Simulation summary

Calculations on a 2D sheet of NbS₂ with optB88-vdW yield a work function of 6.16 eV.